DFT results

| formula | space group | system | functional | remark | ⁶⁹Ga isotropic hyperfine coupling [MHz] | axial hyperfine coupling constant b of ⁶⁹Ga (with A∥ = a + 2b) [MHz] |
|---|---|---|---|---|---|---|
| wurtzite gallium nitride | P63mc | Pt interstitial (Pt_i), charge +3, spin 1/2, about C1 symmetry, nucleus: Ga with 4 N at 1.82 to 2.08 Å and 1 Pt at 2.40 Å, 2.4 Å from the atom with the most spin | r2SCAN on HSE06 geometries | this charge is never the stable one; the isotropic part lacks core polarization; in a test radical the isotropic part was over 25% off the all-electron value | -24.8 | 1.08 |
| beta-Ga2O3 | C2/m | Be on Ga's site next to Li on Ga's site, charge 0, spin 1/2, on the Ga site with 4 O at a mean 1.84 Å and the Ga site with 4 O at a mean 1.84 Å, about C1 symmetry, nucleus: Ga with 4 O at 1.82 to 1.87 Å, 1.87 Å from the atom with the most spin | HSE06 | the isotropic part lacks core polarization | -74.0 | 1.18 |
| zinc-blende gallium arsenide | F-43m | defect pair of substitutional O on the As site and an As antisite on the Ga site (O_As–As_Ga), charge 0, spin 1/2, about C3v symmetry, nucleus: Ga with 1 O at 1.98 Å and 3 As at 2.45 to 2.51 Å, 3.82 Å from the atom with the most spin, mean of 3 alike | DD-PBE0 on HSE06 geometries | this charge is never the stable one; the cell is far too small for this state; the isotropic part lacks core polarization | 397 | 5.81 |